Simulation summary

Formula  System  Method  Remark  abs(E_vac(top face) − E_vac(bottom face)) [eV]
isolated slab with 8 metal-atom layers built from bulk P42/nmc Hf0.5Zr0.5O2 in the (112) orientation  indexed on a 3.6 × 3.6 × 5.2 Å cell, Hf and Zr in alternate planes, with 5 H2O taken up on each face per 37 Å² cell  r2SCAN on r2SCAN+rVV10 geometries  not checked against measurements; it may have no barrier to the lower form; some molecules are loosely bound and turn easily; sensitive to the arrangement of H; only metastable  0.45